First-principles data

[r2SCAN+rVV10] Pu3SeBr7 (P3m1): NN Pu–Se separation = 2.82 angstrom, NN Pu–Br separation = 2.87 angstrom
[DFT-r2SCAN] potassium hexafluorozirconate (K2ZrF6) (#63): NN Zr–F separation = 2.04 angstrom, NN K–F separation = 2.70 angstrom
[r2SCAN+U] MnTiO3 (R-3c): NN Ti–O separation = 1.96 angstrom, NN Mn–O separation = 2.06 angstrom
[DFT-r2SCAN] ScNi5Si2 (#71): NN Ni–Si separation = 2.22 angstrom, NN Sc–Si separation = 2.80 angstrom
[r2SCAN+rVV10] K3PmHo2S6 (#12): NN Ho–S separation = 2.75 angstrom, NN Pm–S separation = 2.82 angstrom, NN K–S separation = 3.13 angstrom
[r2SCAN+rVV10] TlAc3Se2 (#71): NN Ac–Se separation = 3.19 angstrom, NN Tl–Ac separation = 3.24 angstrom
[r2SCAN+rVV10] Ag3Cd2Cl8 (#12): NN Ag–Cl separation = 2.56 angstrom, NN Cd–Cl separation = 2.57 angstrom
[DFT-r2SCAN] Ag2Zn (#15): NN Ag–Zn separation = 2.76 angstrom
[r2SCAN+rVV10] Fr2CuVS4 (#70): NN V–S separation = 2.17 angstrom, NN Cu–S separation = 2.28 angstrom, NN Fr–S separation = 3.53 angstrom
[DFT-r2SCAN] PbV2O6 (Pnma): NN V–O separation = 1.60 angstrom, NN Pb–O separation = 2.58 angstrom
[DFT-r2SCAN] Mn9Co7 (#221): NN Mn–Co separation = 2.44 angstrom, minimum Mn–Mn interatomic distance = 2.53 angstrom
[r2SCAN+U] BaNi2In8O15 (#36): NN Ni–O separation = 2.07 angstrom, NN In–O separation = 2.09 angstrom, NN Ba–O separation = 2.78 angstrom